DFT results

| Crystal | Case | Functional | Result |
|---|---|---|---|
| cubic gallium(III) phosphide | Be_Ga defect, in the q = -1 charge state | r2SCAN | 4-atom average of the P net atomic charge (Bader) at 2.2 Å from the defect center -1.02 e; 12-atom average of the Ga net atomic charge (Bader) at 3.8 Å from the defect center 0.79 e |
| zinc-blende indium(III) phosphide | nearest-neighbor Be_In–Sn_In pair, in the q = 0 charge state | r2SCAN | Bader charge of one P atom 1.3 Å from the defect center -0.98 e; 2-atom average of the P net atomic charge (Bader) at 3.0 Å from the defect center -1.04 e; 2-atom average of the P net atomic charge (Bader) at 3.3 Å from the defect center -0.83 e; 4-atom average of the In net atomic charge (Bader) at 3.5 Å from the defect center 0.81 e; Bader charge of one P atom 4.1 Å from the defect center -1.03 e; Bader charge of one P atom 4.4 Å from the defect center -0.83 e |